DFT results

(1 1 0)-oriented chalcopyrite CuAlS₂ surface (#122), 5.7 Å thick by r2SCAN+D3(BJ) (remark: doubtful: it includes the strain energy of another functional's geometry) → E_surf 0.8 J m-2
GeSb₂Se₄, neutral Se on the Ge site (Se_Ge) in a sheet, 28-atom cell, chemical potentials of the pure elements by optB88-vdW (remark: doubtful: it includes the strain energy of another functional's geometry) → E_form 1.3 eV
(0 1 0)-oriented Y₂Al₂GeSi surface (#38), 4.0 Å thick by DFT-PBE → work function Φ 3.3 eV
(1 0 0)-oriented Ga₂Al₃P₃As₂ surface (#44), 7.9 Å thick by DFT-PBE → computed band gap 1.3 eV
Hf₃Si₃P₈ (#44), Zr substituting for Hf (Zr_Hf) (site 1 of 2), 1-in-6 replacement by PET-OMAD-S (machine-learned potential) → substitutional energy 0.0 eV
BSb, 2D slab by HSEsol → electron affinity χ 4.2 eV
SiGe₂N₄ (#122) by DFT-PBE → volume per atom 11 Å³/atom
Sr₃P₄ (#1), neutral missing P atom (V_P) (8-fold site), 28-atom simulation cell, P-rich chemical potentials by MACE-MPA-0 (machine-learned potential) → E_form 1.0 eV